Al₃CuNi₂ (space group Cmmm) / DFT-r2SCAN / density of states within about 0.2 eV of the Fermi energy 0.258 states/eV per atom
Y3InN (space group Pm-3m), +1.5% biaxial strain in the (001) plane / r2SCAN+SOC / density of states within about 0.2 eV of the Fermi energy 0.411 states/eV per atom / ΔE vs. the undeformed cell 6.210 meV/atom / average in-plane normal stress (+ tensile, − compressive) 2.888 GPa
orthorhombic IrV, -1.2% [010] uniaxial strain / MS2 / density of states within about 0.2 eV of the Fermi energy 0.511 states/eV per atom / ⟨vF⟩ 3.048 10⁵ m/s
CN₃Nb₂V₂ (space group Pm) / BLYP / density of states within about 0.2 eV of the Fermi energy 0.533 states/eV per atom
PPdY (space group P6₃/mmc) / DFT-HSE06 (remark: doubtful) / density of states within about 0.2 eV of the Fermi energy 0.270 states/eV per atom
CuNb₃Ru₄ (space group I4/mmm) / r2SCAN+SOC / density of states within about 0.2 eV of the Fermi energy 0.307 states/eV per atom
B2 nickel monoaluminide (space group Pm-3m) / DFT-PBEsol / density of states within about 0.2 eV of the Fermi energy 0.416 states/eV per atom / ⟨vF⟩ 6.968 10⁵ m/s
fluorite-type iron disilicide, +1% isotropic strain within the (111) plane / r2SCAN+rVV10 / density of states within about 0.2 eV of the Fermi energy 0.841 states/eV per atom / ⟨vF⟩ 4.204 10⁵ m/s / ΔE vs. the undeformed cell 1.772 meV/atom / average in-plane normal stress (+ tensile, − compressive) 2.292 GPa
AgMgSc₂ (space group Fm-3m), same cell size and shape as MgY₂Ag / r2SCAN+SOC / density of states within about 0.2 eV of the Fermi energy 1.025 states/eV per atom / ⟨vF⟩ 3.497 10⁵ m/s
Ga4N3As (space group P3m1), -1.5% biaxial strain in the (10-10) plane / DFT (LDA) / density of states within about 0.2 eV of the Fermi energy 0.095 states/eV per atom
Hf2WAl3 (space group R-3m), +1.5% uniaxial strain along [0001] / r2SCAN+SOC / density of states within about 0.2 eV of the Fermi energy 0.581 states/eV per atom / ΔE vs. the undeformed cell 2.929 meV/atom / longitudinal stress in uniaxial tension (+) or compression (−) 3.587 GPa
InIr₂Zr (space group I4/mmm) / r2SCAN+SOC / density of states within about 0.2 eV of the Fermi energy 0.248 states/eV per atom / ⟨vF⟩ 8.080 10⁵ m/s
HfPbSe3Te (space group P3m1), +2.4% biaxial strain in the (0001) plane / r2SCAN+rVV10 / density of states within about 0.2 eV of the Fermi energy 0.179 states/eV per atom / ΔE vs. the undeformed cell 10.14 meV/atom / average in-plane normal stress (+ tensile, − compressive) 2.338 GPa
NiPdSi (space group P4/nmm) / DFT-PBEsol / density of states within about 0.2 eV of the Fermi energy 0.135 states/eV per atom / Hill-averaged shear modulus GH 75.27 GPa / Hill-averaged Young's modulus 201.5 GPa / elastic constant C11 259.4 GPa / elastic constant C12 189.0 GPa / elastic constant C13 155.2 GPa
BaAgZnAs2 (space group I-4m2), on the lattice of BaCuZnAs2 / HISS+SOC / density of states within about 0.2 eV of the Fermi energy 0.324 states/eV per atom
ScZrSi2Bi2 (space group P4mm) / HISS / density of states within about 0.2 eV of the Fermi energy 0.363 states/eV per atom / Hill-averaged shear modulus GH 67.24 GPa / Hill-averaged Young's modulus 160.4 GPa / elastic constant C11 172.1 GPa / elastic constant C12 49.09 GPa / elastic constant C13 49.26 GPa
cubic perovskite SrFeO3 (space group Pm-3m), +1.5% uniaxial strain along [001] / DFT-PBEsol / density of states within about 0.2 eV of the Fermi energy 0.222 states/eV per atom / DOS spin polarization near EF -29.62 % / largest single-site spin moment (m_max) 2.723 μB / ΔE vs. the undeformed cell 1.793 meV/atom / longitudinal stress in uniaxial tension (+) or compression (−) 3.468 GPa; vs observed: unstrained SrFeO3 (cubic perovskite, Pm-3m): ordered moment = 2.7 μB (for Fe, spiral order, near-stoichiometric oxygen)
AuInPd₂ (space group P4/mmm) / DFT-HSE06 / density of states within about 0.2 eV of the Fermi energy 0.143 states/eV per atom / Hill-averaged shear modulus GH 56.02 GPa / Hill-averaged Young's modulus 149.1 GPa / elastic constant C11 201.3 GPa / elastic constant C12 110.2 GPa / elastic constant C13 125.7 GPa
BiPTl₂ (space group I-42d) / DFT-r2SCAN / density of states within about 0.2 eV of the Fermi energy 0.093 states/eV per atom
Bi₂BrO₄Tm (space group P4/mmm), +1.5% isotropic strain within the (001) plane / DFT-r2SCAN / density of states within about 0.2 eV of the Fermi energy 0.656 states/eV per atom / DOS spin polarization near EF -100 % / largest single-site spin moment (m_max) 1.919 μB / ΔE vs. the undeformed cell 5.795 meV/atom / average in-plane normal stress (+ tensile, − compressive) 3.489 GPa
Al₄CoRu₂ (space group R-3m) / SOGGA / density of states within about 0.2 eV of the Fermi energy 0.508 states/eV per atom
GaSiSrZn₂ (space group I4mm), +2.4% [100] uniaxial strain, lateral dimensions fixed / optB86b-vdW / density of states within about 0.2 eV of the Fermi energy 0.263 states/eV per atom
O₆Pd₂PtTc (space group Cmmm) / DFT-r2SCAN / density of states within about 0.2 eV of the Fermi energy 0.571 states/eV per atom
Ge₂Rh₂Ti (space group I4/mmm), +2% isotropic strain within the (001) plane / DFT-PBEsol / density of states within about 0.2 eV of the Fermi energy 0.638 states/eV per atom / ΔE vs. the undeformed cell 9.796 meV/atom / average in-plane normal stress (+ tensile, − compressive) 4.795 GPa
AsGa₂In₂N₃ (space group Cm) / DFT-r2SCAN / density of states within about 0.2 eV of the Fermi energy 0.108 states/eV per atom
CuNiH3 (space group Pm-3m) / WC / density of states within about 0.2 eV of the Fermi energy 0.150 states/eV per atom
CuGaLu (space group P6₃/mmc) / HSE12s+SOC / density of states within about 0.2 eV of the Fermi energy 0.400 states/eV per atom
NbSiTi (space group P4/nmm) / DFT-HSE06 / density of states within about 0.2 eV of the Fermi energy 0.398 states/eV per atom
PdSb₃Zr₂ (space group P-4m2), -1.5% isotropic strain within the (001) plane / DFT-HSE06 / density of states within about 0.2 eV of the Fermi energy 0.330 states/eV per atom / ΔE vs. the undeformed cell 6.229 meV/atom / average in-plane normal stress (+ tensile, − compressive) -3.122 GPa
D022 Ni₃V / BLYP / density of states within about 0.2 eV of the Fermi energy 0.761 states/eV per atom / ⟨vF⟩ 2.541 10⁵ m/s
Ge3S2SeTe3 (space group R3) / DFT-HSE06 / density of states within about 0.2 eV of the Fermi energy 0.386 states/eV per atom
AgCdZr₆ (space group Pm-3) / DFT-r2SCAN / density of states within about 0.2 eV of the Fermi energy 1.086 states/eV per atom